First-principles data

PBEsol run on VGeO4 in Cmmm, (010) face, slab thickness = 9.7 Å finished: average DOS within approximately ±0.2 eV of the Fermi level = 0.359 states/eV per atom, spin polarization around the Fermi energy = 87.82 %, largest atomic spin magnetic moment = 1.143 μB
LDA run on B2 ScRu finished: average DOS within approximately ±0.2 eV of the Fermi level = 0.977 states/eV per atom, ⟨v_F⟩ = 4.945 10⁵ m/s
LDA run on CuSnO2 in P4mm, sheet, 2 layers (remark: doubtful) finished: average DOS within approximately ±0.2 eV of the Fermi level = 0.413 states/eV per atom
PBE+rVV10L run on WMoGeSi3 in Amm2, (010) face, slab thickness = 6.8 Å (remark: doubtful) finished: average DOS within approximately ±0.2 eV of the Fermi level = 0.665 states/eV per atom
PBE+D3(BJ) run on HfSnS2Se2 in C2/m, sheet, 2 layers finished: average DOS within approximately ±0.2 eV of the Fermi level = 0.159 states/eV per atom
PBEsol run on Mo3MnAl2 in P4mm, (110) surface, 6.6 Å film (remark: doubtful) finished: average DOS within approximately ±0.2 eV of the Fermi level = 0.718 states/eV per atom
r2SCAN run on CoNiAl2 in P2_1, (100) face, slab thickness = 4.6 Å finished: average DOS within approximately ±0.2 eV of the Fermi level = 0.754 states/eV per atom
revPBE run on CoNiSi4 in P4/mmm, (101) face, slab thickness = 12.3 Å finished: average DOS within approximately ±0.2 eV of the Fermi level = 0.261 states/eV per atom
PBE+D3(BJ) run on TiSnSe4 in C2/m finished: average DOS within approximately ±0.2 eV of the Fermi level = 0.348 states/eV per atom
PBE run on Cu3Zn2 in Immm, (001) face, slab thickness = 13.3 Å finished: average DOS within approximately ±0.2 eV of the Fermi level = 0.276 states/eV per atom
revPBE run on Ti2VC2N in I4mm finished: average DOS within approximately ±0.2 eV of the Fermi level = 0.423 states/eV per atom
PBEsol run on Mo2CSi in Pmn21, (100) surface, 7.5 Å film finished: average DOS within approximately ±0.2 eV of the Fermi level = 0.751 states/eV per atom